Calculated properties

Q: What does r²SCAN give for Ca3Co4Ge4 (I-43m)?
A: The theoretical energy band gap is 0.00 eV.

Task: estimate the r2SCAN+U result for SrCrF<sub>4</sub> (I4/mcm).
Answer: theoretical energy band gap 3.21 eV

Task: estimate the r²SCAN result for Sc5Sb4S (I4/mmm).
Answer: ⟨ε<sub>2</sub>^inter⟩ (λ = 800–2500 nm) 13.4, spectrally averaged (700–1350 nm) volume-normalised absorption of a small nanosphere in water 6.3 μm² per μm³ and spectrally averaged (400–700 nm) volume-normalised absorption of a small nanosphere in water 13.7 μm² per μm³

Q: What does HSE06+D3 give for Ca2In2S5 (P-3m1) (temperature: 300)?
A: The phonon thermal conductivity along c at 300 K from Boltzmann transport calculations with the HSE06 hybrid functional is 2.18 W/(m·K).

Task: estimate the r²SCAN result for the (100) surface plane of CaLa<sub>2</sub>O<sub>4</sub> (Cmce) (remark: may be polar).
Answer: specific surface energy 1.71 J/m^2

Q: What does r²SCAN give for Ti<sub>8</sub>CN<sub>7</sub> (Fm-3m)?
A: The B<sub>0</sub> is 293 GPa.

Q: What does r²SCAN give for Fe<sub>4</sub>Al<sub>3</sub>Si (I4/mmm)?
A: The ⟨ε<sub>2</sub>^inter⟩ (λ = 800–2500 nm) is 18.2, the spectrally averaged (700–1350 nm) volume-normalised absorption of a small nanosphere in water is 6.9 μm² per μm³ and the spectrally averaged (400–700 nm) volume-normalised absorption of a small nanosphere in water is 18.3 μm² per μm³.

Q: What does r2SCAN with the coupling to phonons give for beta1-Cu<sub>3</sub>Al (Fm-3m)?
A: The electronic specific heat coefficient γ calculated with r2SCAN is 3.12 mJ/(mol K²).

Q: What does r2SCAN, from the Fermi surface give for MnAu (P4/mmm)?
A: The average plasma frequency is 5.92 eV.

Task: estimate the r²SCAN result for Mg3ZnO4 (Pm-3m).
Answer: theoretical smallest direct gap 4.31 eV

Q: What does r²SCAN give for NbMnPd<sub>6</sub> (P4/mmm) (remark: the magnetic order is undecided)?
A: The maximum atomic magnetic moment μ<sub>max</sub> is 4.28 Bohr magnetons, the magnetization is 0.45 T, the absolute value of the spin polarization at E<sub>F</sub> is 16 % and the energy of the lowest non-ferromagnetic order relative to the ferromagnetic state is 2 meV per magnetic atom.

Q: What does r²SCAN give for Magnéli phase tetravanadium heptoxide?
A: The B<sub>0</sub> is 215 GPa.